a test of r²SCAN+U's magnetic order (no splitting calculated) gives CoF₄ (cobalt(IV) fluoride) [P2₁/c] an average altermagnetic spin splitting (HSE06) of 0.000 eV. r²SCAN with spin-orbit coupling predicts that K3Ag3Bi2 [R-3m] has a r2SCAN spin splitting at the valence band maximum of 0.000 meV, a r2SCAN-calculated Rashba SOC parameter α of the VB edge of 0.00 eV Å, a spin splitting at the bottom of the conduction band with the r2SCAN meta-GGA of 0.000 meV, a Rashba parameter at the conduction band minimum (r2SCAN) of 0.00 eV Å and a valence-band-edge valley splitting calculated with r²SCAN of 0.000 meV. r²SCAN+rVV10 predicts that AlGeSe [R-3m] has a first-stage gravimetric selenium release capacity of 44.2 %. r2SCAN meta-GGA gives Co₂NiBe₂ [I4/mmm] a density ρ of 7.06 g cm⁻³, an energy relative to competing phases of 30 meV per atom, an energy of cohesion of 4.59 eV atom⁻¹ and a DOS at EF of 0.41 per eV per atom. r²SCAN+D3 gives BaAl₂Si₄ [Cmc2₁] a formation energy of -0.22 eV atom⁻¹. r2SCAN meta-GGA predicts that Np₃Rh₄Ge₄ [Immm] has a formation energy of -0.79 eV atom⁻¹. r2SCAN meta-GGA predicts that BaYCu₂O₅ [Cmcm] has a largest atom-resolved magnetic moment of 0.15 μ_B, a magnetisation μ0M of 0.00 T, an abs(P(EF)) of 0.0 % and a FM stabilisation energy against the most favourable competing order of 1 meV per magnetic atom. r2SCAN meta-GGA gives TmRh₆As₄ [P6̄m2] (remark: 4f levels left out) a calculated VBM–CBM gap of 0.00 eV. r²SCAN with independent particles and HSE06's gap, at 589 nm predicts that CaLu₂O₄ [Fd3̄m] (gap: HSE06, wavelength: 589, thickness: 500) has a refractive index n at 589 nm (below the direct band gap) of 1.89 and a Δn at 589 nm (for hν < direct Eg) of 0.000. r²SCAN+rVV10 gives Li₉Rh₄Cd₂In₅ [Pmm2] a formation energy of -0.30 eV atom⁻¹. Measurements on MgC2 (P42/mnm) find a formation enthalpy of 21 kcal/mol (298 K). r2SCAN meta-GGA gives MgC2 [P42/mnm] a formation energy of 0.32 eV atom⁻¹. r2SCAN meta-GGA predicts that SrAu2F8 [I422] has a formation energy of -2.08 eV atom⁻¹.